Computed values

We ran r2SCAN meta-GGA on an O atom (bonded to 2 In, 1 Ga and 1 Zn; 2.80 Å from the defect) at an O vacancy holding one H (charge +1; as H on metal; the missing O was bonded to 1 In, 2 Ga and 1 Zn; nearest metals Ga at 1.8 Å, Zn at 2.1 Å, In at 2.3 Å, Ga at 2.3 Å and Ga at 3.4 Å) in a-InGaZnO4 (remark: such values missed their lab check; a learned potential made the glass) and found that its ¹⁷O quadrupolar coupling constant C_Q is -2.15 MHz and its quadrupolar asymmetry is 0.88.